Q: What does r²SCAN give for LiIrGe (space group P4/nmm)?
A: The energy of formation is -0.51 eV per atom.

Q: What does PBE give for Zr3K2H14 (space group R-3m, #166)?
A: The energy of formation is -0.20 eV per atom.

Task: estimate the PBE result for MnO2 (space group P-3m1).
Answer: energy of formation -1.61 eV per atom
In experiments on MnO2 (β, P42/mnm), the formation enthalpy is -520 kJ/mol (298.15 K).

Task: estimate the HSE06 result for MoNbSr2O6 (space group P21/c, #14).
Answer: energy of formation -2.74 eV per atom